r²SCAN predicts that InAs (F-43m) with Cl on 3.12% of the As sites (5.6×10²⁰ cm⁻³) (periodic array of neutral dopants, at the undoped r2SCAN+rVV10 lattice, site symmetry mm2) (remark: not checked against measurements; the host is distorted throughout the cell) has a (Δa/a)/N_dopant of -0.40 Å^3 and a calculated lattice-strain contribution to the doping-induced band gap change of 0.004 eV.